{"compound": "rhombohedral MnGeB2O6", "space_group": "R-3, no. 148", "method": "r²SCAN+U", "mean on site force constant (Mn) [N/m]": 125, "mean on site force constant (Ge) [N/m]": 430, "mean on site force constant (B) [N/m]": 625, "mean on site force constant (O) [N/m]": 362}
{"compound": "γ-In2Se3", "method": "r²SCAN+rVV10 and r²SCAN", "remark": "signs depend on the cell's orientation", "piezoelectric strain coefficient (d14) [pC/N]": -1.6, "piezoelectric strain coefficient (d15) [pC/N]": 3.0, "piezoelectric strain coefficient (d31) [pC/N]": 0.9, "piezoelectric strain coefficient (d33) [pC/N]": -6.3}
{"compound": "cubic AlRhTiMg", "space_group": "F-43m, no. 216", "system": "holes in the valence band", "method": "r²SCAN+SOC", "remark": "The undoped crystal's own electrons and holes change the coefficient by 10 μV/K or more up to 10¹⁸ per cm³ at 600 K and up to 10¹⁹ at 900 K, and the second set's often at heavier doping and lower temperature too. Those values hang on the gap, and on giving electrons and holes the same relaxation time. HSE06 gives these bands a gap of 1.11 eV", "Seebeck coefficient at 300 K (doping 1e+18 per cm³) [μV/K]": 767, "Seebeck coefficient at 300 K (doping 1e+19 per cm³) [μV/K]": 569, "Seebeck coefficient at 300 K (doping 1e+20 per cm³) [μV/K]": 373, "Seebeck coefficient at 300 K (doping 1e+21 per cm³) [μV/K]": 191}
{"compound": "trigonal WAl2Sr3O9", "space_group": "P-3m1, no. 164", "system": "holes in the valence band", "method": "HSE06+SOC", "Seebeck coefficient at 300 K (doping 1e+18 per cm³) [μV/K]": 588, "Seebeck coefficient at 300 K (doping 1e+19 per cm³) [μV/K]": 392, "Seebeck coefficient at 300 K (doping 1e+20 per cm³) [μV/K]": 218, "Seebeck coefficient at 300 K (doping 1e+21 per cm³) [μV/K]": 121}